formula & case & method & remark & energy of the initial state relative to the neutral dangling bond alone and H2 in the gas [eV] \\
\hline
N dangling bond (backed by two Si) near the interface of Si3N4 on GaN(1-100) & 3.4 Å into the amorphous Si3N4 from interface 2, total charge 0, reaction: N• + H2 → N-H + H & r2SCAN+rVV10 & one path at one site in one model; the released atom ends up bonded, not free; not checked against measurements & 0.33 \\